DFT results

Calculations on La4SnCBi (space group Cmcm) with DFT (r2SCAN) yield a states at the Fermi level of 0.51 per eV per atom.
Calculations on Au3FeSc4 (space group P4/mmm) with DFT (r2SCAN) yield a volume of 18.7 Å³ per atom.
Calculations on Pt2HfScLa2 (space group Ibam) with DFT (r2SCAN) yield a nearest neighbours (Hf–Pt) of 2.68 Å, a nearest neighbours (Sc–Pt) of 2.75 Å and a nearest neighbours (La–Pt) of 2.90 Å.
With hybrid DFT (HSE06), we obtain for C10H12CdO8 (space group C2/c) a theoretical band gap of 4.56 eV.
Calculations on Zr9Pt11 (space group I4/m) with DFT (r2SCAN) yield a mean interband ε2 from 800 to 2500 nm of 45.
With DFT (r2SCAN), we obtain for V10Si6B (space group P-31m) a mean Bader charge (V) of 0.90 e, a mean Bader charge (Si) of -1.26 e and a mean Bader charge (B) of -1.47 e.
Calculations on Zr3Y4O12 (space group P-1) with DFT (r2SCAN) yield an elastic constant (C45) of 1.7 GPa, an elastic constant (C46) of 1.5 GPa and an elastic constant (C56) of 6.3 GPa.
Calculations on PdC10N2H8Br2Cl2 (space group P-1) with r2SCAN+rVV10 yield an electron mass (at 8° from b) of 8.4 m_e and an electron mass (at 14° from the normal to the ab plane) of 47 m_e.
With hybrid DFT (HSE06), we obtain for Mn2WP12 (space group C2/c) a theoretical band gap of 0.54 eV.
With r2SCAN+rVV10, we obtain for La4Sb2TeS (space group Imma) a band centre from the Fermi level (filled shells, S 3p) of -4.33 eV.
Calculations on PtLaBa2O6 (space group Fm-3m) with DFT (r2SCAN) yield an electrons per atom (filled shells, Pt 5d) of 7.2, a band centre from the Fermi level (filled shells, Pt 5d) of -4.33 eV, an electrons per atom (filled shells, O 2p) of 4.9 and a band centre from the Fermi level (filled shells, O 2p) of -2.46 eV.
Calculations on SnMnK2Cl6 (space group P-1) with r2SCAN+U+rVV10 shifted to the HSE06 gap yield an onset of direct absorption at 1 per μm of 3.92 eV, a theoretical onset above band gap of 0.19 eV, an onset of direct absorption at 10 per μm of 4.20 eV, a direct absorption at 589 nm of 0.00 per μm and an efficiency of an ideal solar cell 0.5 μm thick by direct absorption of 0.1 %.